First-principles data

We ran r2SCAN on LiF (lithium fluoride) in Fm3̄m (fully relaxed (110)[11̄0] shear deformation) (remark: past the first instability in r2SCAN) and found that its strain normal to the plane (at 14% shear strain) is 2.0 %, its strain normal to the plane (at 17.5% shear strain) is 2.9 %, its strain normal to the plane (at 21% shear strain) is 4.1 %, its strain normal to the plane (at 24.5% shear strain) is 5.4 %, its strain normal to the plane (at 28% shear strain) is 6.8 % and its strain normal to the plane (at 31.5% shear strain) is 8.4 %.

We ran r2SCAN on Pt₂Si (diplatinum silicide) in I4/mmm (fully relaxed (011)[100] shear deformation) and found that its strain normal to the plane (at 1.4% shear strain) is 0.0 %, its strain normal to the plane (at 3.5% shear strain) is 0.0 %, its strain normal to the plane (at 5.2% shear strain) is 0.1 %, its strain normal to the plane (at 6.1% shear strain) is 0.1 %, its strain normal to the plane (at 7% shear strain) is 0.1 % and its strain normal to the plane (at 7.9% shear strain) is 0.1 %.

When Re in P63/mmc (in shear on (0001) along [1-100], other stresses relaxed) is calculated with r2SCAN (remark: in r2SCAN the structure is unstable, or nearly so, even before it's strained), the strain normal to the plane (at 1.4% shear strain) is 0.0 %, the strain normal to the plane (at 3.5% shear strain) is 0.1 %, the strain normal to the plane (at 5.2% shear strain) is 0.2 %, the strain normal to the plane (at 6.1% shear strain) is 0.2 %, the strain normal to the plane (at 7% shear strain) is 0.2 % and the strain normal to the plane (at 7.9% shear strain) is 0.2 %.

We ran r2SCAN on NbSi₂ (niobium disilicide) in P6₂22 (C40-type structure, fully relaxed shear deformation in the (0001)[1̄21̄0] system) and found that its strain normal to the plane (at 1.4% shear strain) is 0.0 %, its strain normal to the plane (at 3.5% shear strain) is 0.1 %, its strain normal to the plane (at 7% shear strain) is 0.2 %, its strain normal to the plane (at 10.5% shear strain) is 0.5 %, its strain normal to the plane (at 14% shear strain) is 1.0 % and its strain normal to the plane (at 17.5% shear strain) is 1.6 %.

When Si (silicon) in P6₃/mmc (hexagonal-diamond structure, in shear on (10-10) along [-12-10], other stresses relaxed) is calculated with r2SCAN, the strain normal to the plane (at 1.4% shear strain) is 0.0 %, the strain normal to the plane (at 3.5% shear strain) is 0.1 %, the strain normal to the plane (at 7% shear strain) is 0.3 %, the strain normal to the plane (at 10.5% shear strain) is 0.7 %, the strain normal to the plane (at 14% shear strain) is 1.0 % and the strain normal to the plane (at 17.5% shear strain) is 1.4 %.

When RuSi (ruthenium monosilicide) in Pm3̄m (fully relaxed (112)[111̄] shear deformation) is calculated with r2SCAN (remark: past the first instability in r2SCAN), the strain normal to the plane (at 14% shear strain) is 4.9 %, the strain normal to the plane (at 17.5% shear strain) is 6.6 %, the strain normal to the plane (at 21% shear strain) is 8.6 %, the strain normal to the plane (at 24.5% shear strain) is 10.7 %, the strain normal to the plane (at 28% shear strain) is 12.9 % and the strain normal to the plane (at 31.5% shear strain) is 15.1 %.

When ZnTe in F-43m (in shear on (111) along [11-2], other stresses relaxed) is calculated with r2SCAN, the strain normal to the plane (at 42% shear strain) is -1.9 %, the strain normal to the plane (at 45.5% shear strain) is -2.3 %, the strain normal to the plane (at 49% shear strain) is -2.6 %, the strain normal to the plane (at 52.5% shear strain) is -3.0 %, the strain normal to the plane (at 56% shear strain) is -3.4 % and the strain normal to the plane (at 57.8% shear strain) is -3.3 %.

When RuO₂ (ruthenium(IV) oxide) in P4₂/mnm (rutile-type structure, shear on (110) along [001], other stresses relaxed) is calculated with r2SCAN (remark: run without spin, though a magnetic state lies lower at the highest stress), the strain normal to the plane (at 1.4% shear strain) is 0.0 %, the strain normal to the plane (at 3.5% shear strain) is 0.0 %, the strain normal to the plane (at 7% shear strain) is 0.1 %, the strain normal to the plane (at 10.5% shear strain) is 0.1 %, the strain normal to the plane (at 14% shear strain) is 0.3 % and the strain normal to the plane (at 17.5% shear strain) is 0.5 %.